{"formula": "interstitial C near the interface of SiO2 on 4H-SiC(11-20)", "case": "0.7 Å into the 4H-SiC from interface 2, bonded to 1 C + 3 Si at charge +2, bonded to 1 C + 3 Si at charge -2", "xc": "r2SCAN", "remark": "one site in one model; a metastable level in HSE06; includes a wider rearrangement of the stack; the defect moves or rebonds away from this site; not converged with the cell's size; the same calculation in HSE06 missed its lab check", "E_t − E_v (0/-1), 4H-SiC [eV]": 2.25, "E_t − E_v (-1/-2), 4H-SiC [eV]": 1.68}